Calculated properties

AlF3 in the amorphous phase, ligand transfer F* + Zn(C2H5)2 → C2H5* + ZnF(C2H5), which hands C2H5 to a top Al atom (originally bonded to 5 F), periodic surface cell, 1.39 nm² in area by RPBE//r2SCAN+rVV10 (remark: not checked against measurements; one site of one small amorphous model) => energy of the most stable bound state found, relative to the separated reactants -0.29 eV, E(separated products) − E(most strongly bound state found) 0.95 eV